Calculated properties

| formula | symmetry | system | method | remark | result |
|---|---|---|---|---|---|
| GaN | - | nitrogen vacancy, lowest-energy structure taken separately for each charge | DD-r²SCAN | not checked against measurements | P_min (q = +3, EF at VBM), lowest principal value of the elastic dipole tensor Pij (P > 0 for expansion) 8.2 eV; elastic dipole tensor, middle principal component, q = +3, EF at VBM, positive if the defect expands the lattice 19.1 eV; maximum principal elastic dipole, charge +3, EF − E_VBM = 0 (positive for expansion) 19.1 eV |
| sapphire (Al₂O₃) | - | oxygen–chlorine complex (Oᵢ–Cl_O), lowest-energy structure taken separately for each charge | r2SCAN meta-GGA | not checked against measurements | P_min (q = +1, EF at VBM), lowest principal value of the elastic dipole tensor Pij (P > 0 for expansion) 22.9 eV; elastic dipole tensor, middle principal component, q = +1, EF at VBM, positive if the defect expands the lattice 37.8 eV; maximum principal elastic dipole, charge +1, EF − E_VBM = 0 (positive for expansion) 43.1 eV |
| 4H-SiC | - | ruthenium in an interstitial position, ground-state configuration along the migration path | GGA-PBEsol | a rival form or path lies close; not checked against measurements | lowest eigenvalue of the elastic dipole tensor in charge state 0 (positive for lattice expansion) 22.1 eV; intermediate eigenvalue of the elastic dipole tensor in charge state 0 (positive for lattice expansion) 23.4 eV; elastic dipole tensor, max. principal value (q = 0, > 0 for expansion) 30.8 eV |
| β-Ga₂O₃ | - | lithium–lithium complex (Li_Ga–Li_Ga), lowest-energy structure taken separately for each charge | HSE06 hybrid DFT | the pair may not be bound; the supercell may bias an open shell's anisotropy; not checked against measurements | P_min (q = -3, EF at VBM), lowest principal value of the elastic dipole tensor Pij (P > 0 for expansion) 5.5 eV; elastic dipole tensor, middle principal component, q = -3, EF at VBM, positive if the defect expands the lattice 6.5 eV; maximum principal elastic dipole, charge -3, EF − E_VBM = 0 (positive for expansion) 7.4 eV |
| Si | - | substitutional niobium, lowest-energy structure taken separately for each charge | r2SCAN meta-GGA | - | lowest eigenvalue of the elastic dipole tensor in charge state 0 (positive for lattice expansion) 5.0 eV; intermediate eigenvalue of the elastic dipole tensor in charge state 0 (positive for lattice expansion) 5.0 eV; elastic dipole tensor, max. principal value (q = 0, > 0 for expansion) 8.1 eV |
| monoclinic HfO₂ | P2₁/c | palladium in an interstitial position, ground-state configuration along the migration path | HSE06 hybrid DFT | not checked against measurements | lowest eigenvalue of the elastic dipole tensor in charge state 0 (positive for lattice expansion) 8.1 eV; intermediate eigenvalue of the elastic dipole tensor in charge state 0 (positive for lattice expansion) 12.3 eV; elastic dipole tensor, max. principal value (q = 0, > 0 for expansion) 16.9 eV |
| AlN | - | gold in an interstitial position, ground-state configuration along the migration path | GGA-PBEsol | not checked against measurements | P_min (q = +1, EF at VBM), lowest principal value of the elastic dipole tensor Pij (P > 0 for expansion) 15.5 eV; elastic dipole tensor, middle principal component, q = +1, EF at VBM, positive if the defect expands the lattice 18.9 eV; maximum principal elastic dipole, charge +1, EF − E_VBM = 0 (positive for expansion) 37.5 eV |
| InGaZnO₄ | P2/m | iron incorporated on the gallium sublattice, ordered cation arrangement, most stable geometry at each charge q | HSE06 hybrid DFT | the supercell may bias an open shell's anisotropy; not checked against measurements | lowest eigenvalue of the elastic dipole tensor in charge state 0 (positive for lattice expansion) 1.2 eV; intermediate eigenvalue of the elastic dipole tensor in charge state 0 (positive for lattice expansion) 1.6 eV; elastic dipole tensor, max. principal value (q = 0, > 0 for expansion) 2.0 eV |
| Si2N2O | Cmc21 | Fe on Si's site, in its lowest form at each charge | r2SCAN meta-GGA | the supercell may bias an open shell's anisotropy; not checked against measurements | P_min (q = -2, EF at VBM), lowest principal value of the elastic dipole tensor Pij (P > 0 for expansion) 8.9 eV; elastic dipole tensor, middle principal component, q = -2, EF at VBM, positive if the defect expands the lattice 15.0 eV; maximum principal elastic dipole, charge -2, EF − E_VBM = 0 (positive for expansion) 18.8 eV |
| bixbyite In₂O₃ | - | gold in an interstitial position, ground-state configuration along the migration path | r2SCAN meta-GGA | not checked against measurements | P_min (q = +3, EF at VBM), lowest principal value of the elastic dipole tensor Pij (P > 0 for expansion) 16.4 eV; elastic dipole tensor, middle principal component, q = +3, EF at VBM, positive if the defect expands the lattice 23.0 eV; maximum principal elastic dipole, charge +3, EF − E_VBM = 0 (positive for expansion) 25.6 eV |